We ran MACE-MPA-0 (machine-learned potential) on the Mg-Pd-Ag compound Mg2PdAg (P4/mmm) (remark: without LO-TO splitting) and found that its highest optical phonon frequency at Γ is 248 cm^-1.